Simulation summary

DFT-HSE06 gives a Si dangling bond (backed by three Si, a centre of the Pb family) with added S near the interface of SiO2/Si(001) interface (model 3) (0.9 Å into the Si from interface 1) (remark: one site in one model; shallow levels aren't counted; a lower structure may be missing; the passivant also bonds to other atoms; its rebonding leaves an atom further out short of a bond) a preferred charge state for a Fermi level at the Si valence-band edge of 1 e and a thermodynamically stable charge state for E_F at the Si CBM of 0.00 e.
TASK predicts that N on Si's site near the interface of Si3N4 on Si(001) (9.0 Å into the Si from interface 2) (remark: one site in one model; shallow levels aren't counted) has a preferred charge state for a Fermi level at the Si valence-band edge of 0.00 e and a thermodynamically stable charge state for E_F at the Si CBM of -1 e.
DFT-r2SCAN predicts that an O vacancy with added F near the interface of Si4O5N2 on Si(001) (0.6 Å into the Si from interface 2) (remark: one site in one model; shallow levels aren't counted) has a preferred charge state for a Fermi level at the Si valence-band edge of 1 e and a thermodynamically stable charge state for E_F at the Si CBM of -1 e.
DFT-HSE06 predicts that an N vacancy near the interface of Si2N2O on Si(001) (4.3 Å into the amorphous Si2N2O from interface 1, at a site bonded to 3 Si) (remark: one site in one model; shallow levels aren't counted) has a preferred charge state for a Fermi level at the Si valence-band edge of 1 e and a thermodynamically stable charge state for E_F at the Si CBM of -1 e.
TASK predicts that a B-substituted Si dangling-bond site (two Si and one O back-bonds) near the HfSiO4/Si(001) interface (0.7 Å into the Si from interface 1, the upper (001) face of Si against HfSiO4) (remark: one site in one model; shallow levels aren't counted; a nearby site is lower; a lower state of another sort isn't counted; includes a wider rearrangement of the stack; the carrier is trapped on other atoms nearby) has a preferred charge state for a Fermi level at the Si valence-band edge of 1 e and a thermodynamically stable charge state for E_F at the Si CBM of 0.00 e.